Simulation summary

| crystal | system | functional | remark | density of states at the Fermi level in cation plane 7 [per eV per cation] | density of states at the Fermi level in cation plane 8 [per eV per cation] |
|---|---|---|---|---|---|
| ferroelectric Pca2_1 Hf0.5Zr0.5O2(001) film sandwiched between W(110) electrodes under short-circuit conditions | 8-cation-plane ordered-alloy film, bcc W electrodes strained to the film's in-plane lattice, abrupt monodomain model, P referenced to cubic fluorite, P pointing up (bottom to top), one O interstitial between cation planes 3 and 4 counted from the bottom, 1 per 79 Å², charge-neutral supercell, layers numbered from the interface P points away from | r2SCAN+rVV10 | not checked against measurements | 0.0085 | 0.22 |